According to PBE0-D3(BJ)//ωB97X-D3(BJ), the pre-reaction adduct for gas-phase formation of Hf(OSiH2OSiH2OH)I3 and HI from HfI4 and HOSiH2OSiH2OH (singlet; path: proton relay through the neighboring OH; second reactant: a molecular model of a pair of neighbouring silanols; surface modeled: silica) (remark: not checked against measurements) has a relative enthalpy at 298 K (vs. separated reactants) of -109.5 kJ/mol.
According to r2SCAN ΔSCF on r2SCAN+rVV10 geometries, a C atom (bonded to 3 H and N; one of 2 alike) of intact adsorbed SiMe3(NMe2) on hydroxylated monoclinic ZrO2(-111), with 4.5 bridging OH per nm² (coverage 0.75 per nm²) (remark: its lab check passed, but had no case like this; a bond of the surface opens) has an E_B(C 1s) (adsorbate-free surface E_vac = 0, calibrated to one experimental line) of 290.05 eV.
At the HSE06 on r2SCAN geometries level, a Zn atom (bonded to 4 O at 1.94 to 2.00 Å) in amorphous InZnO_x (In/Zn = 1/3) (defect-free, quenched sample 3) (remark: such values missed their lab check; a learned potential made the glass) shows a ⁶⁷Zn quadrupole coupling constant (C_Q) of 17.3 MHz.
According to r2SCAN, an La atom dissolved interstitially in amorphous Ta50Si20N30 (relaxed from the largest voids, mean over sites) (remark: a learned potential made the glass) has an electrons lost by La at the lowest-barrier hop's transition state (Bader analysis) of 1.30 e, a Bader volume of La at the transition state of the easiest hop of 19.4 Å^3, a magnetic moment of La at the saddle point of the lowest-barrier hop of 0.0 μ_B and a La nearest-neighbor distance in the transition state of the easiest hop of 2.47 Å.
At the r2SCAN+rVV10 level, TiF4 adsorbed on the Ru(0001)(2×2)-O surface with O in hcp hollows at 1/4 ML (coverage 0.99 per nm², intact) (remark: a bond of the surface opens) shows a surface distortion energy of 1.27 eV, an adsorbate distortion energy of 2.64 eV, an interaction energy of adsorbate and substrate frozen in their adsorbed geometries of -5.08 eV, a ΔE_c,nl on adsorption (nonlocal dispersion term) of -0.43 eV, a change in zero-point energy upon adsorption of 0.02 eV and a highest adsorbate harmonic frequency of 755 1/cm.
At the B3LYP-D4/C-PCM with 12 explicit outer waters level, [Cd(HO2)2(H2O)5](aq) (capped trigonal prismatic, singlet, ligand bound by 2 O, protonated at O ×2; ligand, in any protonation state: peroxide) shows a d_av(Cd–O_ligand) of 2.268 Å, an average Cd–O distance to the coordinated water molecules of 2.517 Å, a number of hydrogen bonds donated to outer-sphere water molecules of 9 and a no. of H-bonds accepted from outer H₂O of 7.
At the PBEsol level, wurtzite GaN with Sc on 25% of the cation sites, with the dopants filling whole columns along c (stress-free, Ga36Sc12N48 cell, uniform polarization reversal through the layered hexagonal structure) shows a P_s = ΔP/2 along the c axis of 121.0 μC cm⁻².
At the LAK with a full core hole on r2SCAN geometries level, an O atom (of a hydroxyl; neighbours Zn at 1.91 Å (which has 4 O), Ga at 2.13 Å (5 O), In at 2.31 Å (6 O); H at 0.979 Å; 0.98 Å from the defect) at interstitial H (charge +1; as a hydroxyl; nearest metals Zn at 2.2 Å, In at 2.5 Å, In at 2.6 Å, Ga at 2.6 Å and In at 2.7 Å) in InGaZnO4 (amorphous) (1 eV broadening, energy scale calibrated to ZnO's measured peak) (remark: such values missed their lab check; a learned potential made the glass) shows an O K-edge onset energy (σ = 0.25 Mb) of 533.87 eV, an O K-edge absorption centroid position in the 528–548 eV window of 539.31 eV and a position of the only O K-edge absorption peak of 536.4 eV.
According to r2SCAN+rVV10, the reaction Si-N + H2 → Si-H + H-N of one molecule with one Si-N bond in amorphous phase of Si2N2O (at one 1.69 Å bond picked as typical, with the attacked Si bonded to 1 O and 3 N, and the leaving N to 3 Si at angles of 90° and 156° to the bond) (remark: barely checked against measurements; a learned potential made the glass; probably about 0.2 eV too low, to judge by coupled cluster on molecules; the attacked bond doesn't fully break) has a barrier height ΔE‡ relative to the infinitely separated molecule and glass of 2.80 eV and a ΔE‡ relative to the molecule's lowest minimum beside the bond of 2.49 eV.
At the r2SCAN level, a Ga atom (with a share of the trapped electrons; neighbours O at 1.88, 1.94 and 1.95 Å; nearest metal Ga at 2.41 Å; 3.75 Å from the defect) at interstitial H (charge -1; as a hydroxyl; nearest metals Ga at 2.2 Å, Ga at 2.7 Å, Ga at 3.0 Å, Ga at 3.2 Å and Ga at 3.3 Å) in Ga2O3 (amorphous) (remark: not checked against measurements; a learned potential made the glass; metals trap two of the electrons, and in HSE06 such forms are almost never as stable as charge +1; includes a lasting rearrangement of the glass; without the cell's charged background, about 0.2 eV higher per unit of positive charge; with the core hole its sign may differ) shows a Ga 1s XPS binding energy shift (initial-state approximation) referenced to the mean of all Ga sites in the defect-free film of -0.34 eV and a Ga 1s binding energy shift without final-state effects, relative to the same atom in the absence of the defect of -0.18 eV.
At the r2SCAN ΔSCF level, Mg replacing Si neighboring the H interstitial in quartz (silicon(IV) oxide) (P3221) (charge -1, atom: Mg with 4 O at 1.84 to 2.07 Å, part of the defect) (remark: such values missed their lab check, which had only other elements; the frozen core may make Mg's shifts 10 to 20% too large) shows a ΔE_B(Mg 2p) relative to Mg_Si (q = -2) of 1.82 eV, an initial-state component of the Mg 2p XPS chemical shift, referenced to magnesium substituting for silicon in the -2 charge state of 1.78 eV and a final-state component of the Mg 2p CLS (vs. Mg_Si with q = -2) of 0.04 eV.
At the scalar-relativistic Hartree-Fock level, the arsenic–iridium neutral-atom pair in isolation (lowest electronic state found, relative to the separate atoms) (remark: not checked against measurements) shows an interaction energy at a separation of 0.8 Å of 520.6 eV and an interaction energy at a separation of 0.9 Å of 321.1 eV.
According to ωB97X-D3(BJ), gaseous MoCl4(NCMe)2⁺ (doublet, cation of: bis(acetonitrile)tetrachloromolybdenum) has a Hirshfeld spin population on each acetonitrile ligand of 0.02.
According to rev-vdW-DF2, the band of the symmetric N-C stretch of CH3 bonded to N (mixed with the rock of CH3 bonded to N; 3 modes per cell) at the reacting site after the step N-H* + Hf(NMe2)4 → N-Hf(NMe2)3* + HNMe2 on β-phase Si3N4 (0001) surface with areal densities of 6.0 NH2/nm² and 6.0 NH/nm² (1.5 nm² cell) (remark: not checked against measurements; the product may have lower forms) has an integrated IR absorption intensity per cell, polarised along the surface normal of 7.5 km/mol.
At the PBEsol level, the band of the O-H stretch of hydrogen-bonded OH bonded to two Hf and Mo (one mode per cell) at the reacting site after the step Mo(CO)6 → Mo(CO)5* + CO on hydroxylated m-HfO2(-111) with 2.3 terminal and 2.3 bridging OH groups per nm² (1.3 nm² cell) (remark: the product may have lower forms) shows a ⟨d⟩ of the stretching bonds of 1.065 Å.
At the r2SCAN+rVV10 level, HfI4 on unpassivated NiSi(010) in Pnma notation (short axis = b) (coverage 0.89 per nm², intact) (remark: partly dissociated, with a bond stretched by over 18%; the thin slab distorts; the surface is metastable, as it has a lower form; at best metastable, as a reacted form is lower in r2SCAN+rVV10) shows a surface distortion energy of 0.45 eV, an adsorbate distortion energy of 4.69 eV, an interaction energy of adsorbate and substrate frozen in their adsorbed geometries of -8.11 eV, a ΔE_c,nl on adsorption (nonlocal dispersion term) of -1.03 eV, a change in zero-point energy upon adsorption of 0.01 eV and a highest adsorbate harmonic frequency of 164 1/cm.
At the ωB97M-V/SMD//B3LYP-D4 level, the intermediate in the aqueous cleavage of the Sn-O bond of Sn(OH)3-OIn(OH)2(H2O) (a cluster model of an oxide of In, Ga, Zn or Sn, such as IGZO or ITO) by F⁻ (3 further explicit waters, etchant at 1 mol/L, a path on which the metal first binds the new group; at this point: with the bond whole and a new group other than water on the metal) shows a Sn-O Wiberg bond order (bond to the leaving group) of 0.41, an IAO atomic charge at the Sn centre of 1.98 e, an IAO atomic charge on the departing O atom of -0.89 e and a new-bond Sn–F Wiberg index of 0.45.
At the HISS level, interstitial N in 4H-SiC (P63mc) (net spin 1 μB at charge +2 and 0 μB at charge +1) (remark: such values missed their lab check) shows a lattice relaxation energy in charge state +2, starting from the relaxed structure of charge state +1 of 0.58 eV, a Huang–Rhys factor in charge state +2, starting from the geometry of charge state +1 of 7.8, a ħω_eff, charge state q = +2, along the +2/+1 configuration coordinate of 69 meV, a lattice relaxation energy in charge state +1, starting from the relaxed structure of charge state +2 of 0.64 eV, a Huang–Rhys factor in charge state +1, starting from the geometry of charge state +2 of 8.0 and a ħω_eff, charge state q = +1, along the +2/+1 configuration coordinate of 76 meV.
At the LDA level, 3R-stacked bilayer WSe2 (AbA BcB) (at -2% biaxial strain, sites lettered from the bottom, anions in capitals) (remark: not checked against measurements) shows a valence band edge E_v relative to the vacuum above the top surface of -5.294 eV and a conduction band minimum relative to the top vacuum level of -4.004 eV.
According to r2SCAN+rVV10, the 180° domain wall on (10-10) in wurtzite Ga0.917In0.083N (the zigzag inversion boundary IDB*, one random arrangement of 216 sites) (remark: not checked against measurements) has a domain wall energy density of 319 mJ/m² and an average barrier to domain-wall displacement by one step with the wall constrained to stay planar of 572 mJ/m².
According to rev-vdW-DF2, atomic Br coadsorbed with 10.7 preadsorbed O atoms per nm² on Mo(110) (1.12 nm² cell) (remark: this method missed its lab check on clean surfaces; the layer has a lower arrangement that the search missed) has an energy of adsorption (negative = exothermic) of -3.62 eV and an adsorption energy difference from the bare surface (positive if weaker) of 0.44 eV.
According to ωB97X-D3(BJ), gaseous SiH(NEt2)⁻ (doublet, anion of: (diethylamido)hydridosilicon) (remark: more diffuse functions might bind the anion more) has a Si–H interatomic distance (central atom to ligand) of 1.547 Å, a distance between Si and N of 1.802 Å and a ∠H–Si–N of 94 deg.
At the PBEsol ΔSCF on r2SCAN+rVV10 geometries level, an N atom (bonded to 2 H and C, and to Al of the surface) of intact adsorbed tBuNH2 on non-crystalline Al2O3 carrying 7.2 OH per nm² of surface (coverage 0.90 per nm²) (remark: one small patch, and a learned potential made the glass; the surface is metastable, as it has a lower form) shows an E_B(N 1s) (adsorbate-free surface E_vac = 0, calibrated to one experimental line) of 405.64 eV.
At the ωB97M-V/SMD//B3LYP-D4 level, the aqueous HF + H3PO4 etch step that breaks the Si-O bond of the SiO2 model cluster SiF3-OSi(OH)3 (3 further explicit waters, etchant at 1 mol/L, its parts already together, associative path) (remark: this method missed its lab check) shows a Gibbs energy change ΔG for forming the prereaction complex from the separated reactants at 25 °C of 28.5 kJ/mol, a first transition-state free energy with respect to infinitely separated reactants (silicon–fluorine bond formation and hydrogen transfer, 25 °C) of 34.6 kJ/mol, a relative Gibbs energy of intermediate 1 (adduct, 25 °C, separated reactants = 0) of 4.3 kJ/mol, a Gibbs energy of the Si–O bond-forming transition state (TS2) at 25 °C measured from the reactants at infinite separation of 26.0 kJ/mol, a second-intermediate free energy referenced to the free reactants (adduct, 25 °C) of 10.2 kJ/mol and a ΔG(INT3, adduct) vs. separated reactants at 25 °C of 11.9 kJ/mol.